Calculated properties

Calculations on C2CdN4Zn [R-3m] (2 + 2 superlattice) with rVV10 yield a ΔEf of 0.0 eV/atom.
With rev-vdW-DF2, we obtain for 1T-Te2V [P-3m1] a net magnetic moment μ of 0.2 μB/atom.
With SevenNet-0 (machine-learned potential), we obtain for the Cr-Fe-Ir compound CrFeIr6 [P4/mmm] (1 + 1 superlattice) a K0 of 323 GPa.
Calculations on BaCu2EuF2Se2 [P4mm] (1 + 1 superlattice) with r²SCAN (remark: doubtful: it includes the strain energy of another functional's geometry) yield a ΔEf of -2.2 eV/atom.
With r2SCAN-L, we obtain for CdSnSe [Cmme] a 589 nm reflectivity of 60.41 %, an index of refraction at 589 nm of 4.310, an optical extinction coefficient at a wavelength of 589 nm of 3.918, an index of refraction at 193 nm of 0.733 and an optical extinction coefficient at a wavelength of 193 nm of 1.494.
With GGA-PBEsol, we obtain for GeHf2O8Si [P2/c] (2 + 2 superlattice) a ΔEf of -3.0 eV/atom.
Calculations on the praseodymium copper oxide PrCuO3 [R-3c] with SevenNet-l3i5 (machine-learned potential) yield a ΔEf of -1.9 eV/atom.
With WC, we obtain for the Ti-Cr-Mo-Co compound Ti4CrMoCo2 [P4/mmm] (1 + 1 superlattice) (remark: doubtful: it includes the strain energy of another functional's geometry) a ΔEf of -0.2 eV/atom.
Calculations on Fe2Co2Ni3Pd3 [Pc] (2 + 2 superlattice) with GGA-PBEsol yield an average distance between Ni and its 12 nearest neighbours of 2.561 Å and an average distance between Pd and its 12 nearest neighbours of 2.593 Å.
Calculations on the Fe-Co-Pd compound FeCoPd3 [R3m] with TM (remark: doubtful: it includes the strain energy of another functional's geometry) yield a ΔEf of 0.0 eV/atom.
Calculations on RbBrF [I4/mmm] with G0W0+BSE yield an electron–hole binding energy of the lowest direct excitonic state of 2.671 eV and a n at 589 nm including e–h interaction of 1.629.
Calculations on Ti4CrWAl2Ga2 [Pm] (4 + 4 superlattice) with GGA-PBEsol yield an average distance between Ga and its 9 nearest neighbours of 2.620 Å and an average distance between Al and its 9 nearest neighbours of 2.650 Å.